Calculated properties

Calculations on an O atom (neighbours Zn at 2.02 Å (which has 4 O), In at 2.05 Å (5 O), In at 2.25 Å (5 O), In at 2.34 Å (6 O)) in amorphous InGaZnO4 (defect-free, quenched sample 5, 1 eV broadening, energy scale calibrated to ZnO's measured peak) with r2SCAN with a full core hole (remark: such values missed their lab check; a learned potential made the glass) yield an oxygen K-edge photoabsorption onset (defined by σ reaching 0.25 Mb) of 531.71 eV, a center of mass of the O K-edge XAS spectrum between 528 and 548 eV of 538.17 eV, a location of the 1st of 4 maxima in the O K-edge absorption cross-section of 533.2 eV, an E_peak (O K-edge XAS, 2nd of 4 peaks) of 537.1 eV, an O K-edge absorption peak energy (3rd of 4 peaks) of 539.7 eV and an O K-edge NEXAFS peak position (4th of 4) of 542.7 eV.
With HISS, we obtain for substitutional phosphorus on the oxygen site (P_O) in alpha-quartz silicon dioxide in P3221 (net spin 0 μB at charge +3 and 1 μB at charge +2) (remark: it has rearranged away from the named sites; one charge is never the lowest (negative U); a lower electronic state was found; an unsure charge correction; one vibration describes it poorly; such barriers missed their lab check, and real ones can be far lower) a Marcus barrier for electron capture in charge state +3 of 2.17 eV, a classical hole capture barrier at charge +2 from the configuration coordinate diagram of 0.04 eV and a Marcus barrier for hole capture in charge state +2 of 0.04 eV.